Computed values

## cubic Sc2O3 (Ia-3), interstitial H next to interstitial H, charge 0, atom: Sc with 6 O at 2.10 to 2.18 Å and 2 H at 2.22 to 2.28 Å, 2.2 Å from the defect
HSE06 ΔSCF on r2SCAN geometries results
remark: such values missed their lab check, which had only other elements
Sc 2p core-level shift relative to the same site in the perfect crystal: 0.18 eV
Sc 2p BE shift referenced to the mean over Sc sites in the pristine host: 0.27 eV

## wurtzite AlN (P63mc), C on N's site next to Sc on Al's site, charge +3, atom: Sc with 3 N at 2.03 to 2.09 Å and 1 C at 2.38 Å, part of the defect
r2SCAN ΔSCF results
remark: such values missed their lab check, which had only other elements; an unsure alignment
Sc 2p XPS chemical shift vs. Sc on the Al site (q = 0): 1.85 eV
initial-state component of the Sc 2p XPS chemical shift, referenced to scandium substituting for aluminum in the 0 charge state: 2.16 eV